Calculated properties

Calculations on the F-Si pair (F<sub>C</sub>–Si<sub>C</sub>) in 4H-SiC (4H structure, charge state -1, defect point group C1) with HSE06 at r2SCAN's lattice (remark: the structure may be metastable in r2SCAN) yield a bond length F-Si (at the defect) of 1.593 Å. Calculations on a surface F atom (bonded to Si, and to Zr of the adsorbate; 0.3 Å above the adsorbate-free surface's top heavy atom) beside intact adsorbed ZrCp(NMe2)3 on (2×1)-reconstructed Si(100) surface with each dimer atom capped by one F (0.85 nm⁻² coverage) with r2SCAN+rVV10 (remark: at best metastable, as a reacted form is lower) yield a bond length F-Si of 1.90 Å and a bond length F-Zr (to the adsorbate) of 2.29 Å. With r2SCAN+rVV10, we obtain for an F atom (bonded to Si of the surface) of reacted BF3 (split into BF2 (on Ge) and F (on Si)) on clean Si<sub>0.5</sub>Ge<sub>0.5</sub>(100)-p(2×2) with buckled dimers (0.82 nm⁻² coverage) (remark: one random arrangement of the alloy; other products may be lower) a bond length F-Si (to the surface) of 1.61 Å and a height above the adsorbate-free surface's top heavy atom of 1.1 Å.